1. Ti7TaC8 (Fm-3m): r²SCAN reflectivity for light of wavelength 450 nm 46 %, reflectivity for light of wavelength 550 nm 45 %, reflectivity for light of wavelength 633 nm 46 %, reflectivity for light of wavelength 650 nm 46 %